Calculated properties

r²SCAN gives Mg$_3$Pt [P6$_3$cm] (r2SCAN structure) a resistivity–mean free path product for transport along a, constant-λ approximation of 14.7 ×10⁻¹⁶ Ω m², a ρ₀λ product along c (constant mean free path approximation) of 13.4 ×10⁻¹⁶ Ω m² and a resistivity-mean free path product ρλ in the constant-λ approximation (from the orientationally averaged conductivity) of 14.2 ×10⁻¹⁶ Ω m².
r2SCAN with spin–orbit coupling predicts that LuCu$_2$ [Imma] (remark: not checked against measurements) has a resistivity–mean free path product for transport along a, constant-λ approximation of 8.34 ×10⁻¹⁶ Ω m², a (ρ₀λ)_b, constant mean free path of 14.8 ×10⁻¹⁶ Ω m², a ρ₀λ product along c (constant mean free path approximation) of 15.9 ×10⁻¹⁶ Ω m² and a (ρ₀λ)_avg, average over transport directions, constant mean free path of 12.0 ×10⁻¹⁶ Ω m².
GGA-PBEsol predicts that LiRh$_3$ [Imm2] (remark: not checked against measurements) has a resistivity–mean free path product for transport along a, constant-λ approximation of 4.72 ×10⁻¹⁶ Ω m², a (ρ₀λ)_b, constant mean free path of 9.32 ×10⁻¹⁶ Ω m², a ρ₀λ product along c (constant mean free path approximation) of 7.05 ×10⁻¹⁶ Ω m² and a (ρ₀λ)_avg, average over transport directions, constant mean free path of 6.51 ×10⁻¹⁶ Ω m².